Calculated properties

According to ωB97M-V//ωB97X-D3(BJ), the vapor-phase ligand metathesis of ZrCl4 with BBr3 giving ZrBrCl3 and BBr2Cl has a Eckart tunneling factor at the highest transition state (100 °C) of 1, a Eckart tunneling factor at the highest transition state (200 °C) of 1, a Eckart tunneling factor at the highest transition state (300 °C) of 1 and a Eckart tunneling factor at the highest transition state (400 °C) of 1.